Calculated properties

r²SCAN+rVV10 gives CaLa3Y2Se6 (C2/m) a ratio of absorption cross-section to particle volume for a small sphere suspended in water at wavelengths of 400 to 700 nm of 31 μm²/μm³ and a ratio of absorption cross-section to particle volume for a small sphere suspended in water at wavelengths of 700 to 1350 nm of 22 μm²/μm³.
r²SCAN predicts that TmCoC2 (Amm2) has a smallest carbon–carbon separation d_min of 1.38 angstrom, a nearest-neighbour bond length d(Co–C) of 1.91 angstrom and a nearest-neighbour bond length d(Tm–C) of 2.58 angstrom.
r²SCAN+rVV10 gives SrLaAgTe3 (P2_1/m) a bulk-to-shear modulus ratio of 2.05, a longitudinal elastic wave velocity (vl) of 3.22 km s⁻¹, a transverse sound velocity of 1.75 km s⁻¹, an average sound velocity of 1.95 km s⁻¹, a Debye temperature TD of 180 K and a κph,min of 0.36 W/(m·K).
r²SCAN+rVV10 gives BaPaTaS6 (P-31c) a mean atoms-in-molecules (AIM) charge on Ba of 1.58 e, a mean atoms-in-molecules (AIM) charge on Pa of 2.35 e, a mean atoms-in-molecules (AIM) charge on Ta of 2.27 e and a mean atoms-in-molecules (AIM) charge on S of -1.03 e.
r²SCAN predicts that Sr4PdZn (C2/c) has an unscreened plasma frequency of 2.36 eV, a root-mean-square Fermi velocity of 3.30 ×10⁵ m/s, a resistivity–mean free path product (ρλ) of 32.7 ×10⁻¹⁶ Ω m², a minimum plasma frequency of 1.72 eV, a largest principal plasma frequency of 2.84 eV and a ρλ product along the best axis of 24.7 ×10⁻¹⁶ Ω m².
r²SCAN predicts that CrMnIr2 (P4/mmm) (remark: metallic, and in good metals electrons carry most of the heat) has a Wiedemann–Franz estimate of the electron thermal conductivity in PBEsol at 300 K of 52 W/(m·K), a bulk-to-shear modulus ratio of 1.54, a longitudinal elastic wave velocity (vl) of 5.30 km s⁻¹, a transverse sound velocity of 3.13 km s⁻¹, an average sound velocity of 3.47 km s⁻¹, a Debye temperature TD of 433 K and a κph,min of 1.1 W/(m·K).
r²SCAN shifted to the HSE06 gap predicts that NaNbSe2 (P63/mmc) has a theoretical E_onset − Eg of 0.54 eV, a direct optical absorption onset E_onset at 10 μm⁻¹ of 1.55 eV, an α_direct at λ = 589 nm of 41 per μm and a theoretical maximum power conversion efficiency of a 0.5 μm thick solar cell from direct absorption of 17.5 %.
r²SCAN gives Ta3WMn4 (Pmmm) a ρλ along the worst axis of 22.5 ×10⁻¹⁶ Ω m².